## TiAgZnGa [P4mm, #99]
PET-OMAD-S (machine-learned potential) results
remark: without LO-TO splitting
highest optical phonon frequency at Γ: 230 1/cm

## BeAg₂TiSe₄ [I-4, #82]
HSE06 hybrid DFT results
min. optical phonon freq. at Γ (imag. as negative): 34.74 1/cm

## LiTlCl₂ [Cmcm, #63], -3% biaxial strain parallel to (010)
HSE06 hybrid DFT results
calculated electronic band gap: 4.02 eV

## LiYS2 [I41/amd]
SevenNet-l3i5 (machine-learned potential) results
V/N: 20.8 Å³ per atom